We ran PBEsol+D3(BJ) on lithium bismuth antimonide (Li6BiSb) in C2/m (remark: doubtful: it includes the strain energy of another functional's geometry) and found that its energy of mixing from Li3Bi and Li3Sb in the P63/mmc structure is 0.823 meV/atom.
We ran DFT (r2SCAN) on lithium bismuth antimonide (Li12BiSb3) in Imm2 and found that its energy of mixing from Li3Bi and Li3Sb in the P63/mmc structure is 0.817 meV/atom.